DFT results

crystal, symmetry, system, method, result
WHfTe4, Cm, -, LDA, average DOS within approximately ±0.4 eV of the Fermi level 0.653 states/eV per atom
W2Pd12InGa, I4/mmm, -, PET-OMat-S (machine-learned potential), "VRH shear modulus G 70.17 GPa; Young's modulus (Voigt–Reuss–Hill average) 184.9 GPa; highest Gamma-point phonon wavenumber of the calculated cell 222.6 1/cm; E_mix (ref. WPd6In and WPd6Ga, both P4/mmm) 3.153 meV/atom; Poisson's ratio ν_H in the Hill approximation 0.318; isotropic aggregate V_P 4.630 km s⁻¹"
hexagonal BaFeO3, -, "Cd at the Fe position (site 2 of 2), 1 out of 6", PBEsol+DMFT, largest screened d-shell local moment in the paramagnetic phase 4.479 μB; max. d-shell μ_inst 4.533 μB
BaSrLa2Ni2O8, Amm2, -, PET-OMAD-S (machine-learned potential), V/N 13 Å3/atom